First-principles data

Task: estimate the r2SCAN, of the electrons alone, at long wavelengths result for Na2KB3O6 (space group C2/c).
Answer: RI 1.535 and optical anisotropy Δn 0.110